PBEsol run on ZnInGaSe3Te (P1), +2.4% uniaxial strain along [100], other dimensions held finished: directionally averaged hole effective mass (harmonic mean) = 0.242 m₀, E(ε) − E(0) = 2.258 meV/atom, σ (uniaxial, tension positive) = 1.189 GPa
r²SCAN+D4 run on C18H4Cl4As4S4 (P-1), -3% uniaxial strain along [001] (remark: doubtful) finished: directionally averaged hole effective mass (harmonic mean) = 2.478 m₀
r2SCAN run on AlHf2NbO8 (I-4m2) finished: directionally averaged hole effective mass (harmonic mean) = 2.104 m₀
mBJ run on CdZnTe2 (Pna2_1), -2.4% uniaxial strain along [001] finished: directionally averaged hole effective mass (harmonic mean) = 0.336 m₀
LDA run on CH2ClI (Pna2_1), -1% biaxial strain in the (001) plane finished: directionally averaged hole effective mass (harmonic mean) = 2.558 m₀
optB88-vdW run on CH4 (I-43m), at 1 GPa (remark: doubtful) finished: directionally averaged hole effective mass (harmonic mean) = 1.408 m₀
PBEsol run on CaZn5Se2Te4 (P3m1) finished: directionally averaged hole effective mass (harmonic mean) = 0.367 m₀
LDA run on Al2TeS4 (C2/m) finished: directionally averaged hole effective mass (harmonic mean) = 0.992 m₀
LDA run on magnesium polonide (MgPo) (F-43m) finished: directionally averaged hole effective mass (harmonic mean) = 0.212 m₀, G_Hill = 9.10 GPa, Young's modulus (Voigt–Reuss–Hill average) = 25.01 GPa, elastic stiffness constant C11 = 39.72 GPa, elastic stiffness constant C12 = 29.60 GPa
SOGGA run on C2H7N3S2 (P-1), at 3 GPa (remark: doubtful: the cell may not be fully relaxed) finished: directionally averaged hole effective mass (harmonic mean) = 3.135 m₀
HSE06 run on RbInBiH (R3m) (remark: doubtful) finished: directionally averaged hole effective mass (harmonic mean) = 0.068 m₀
MS-B86bl run on Pb3MgS4 (P4/mmm) finished: directionally averaged hole effective mass (harmonic mean) = 0.142 m₀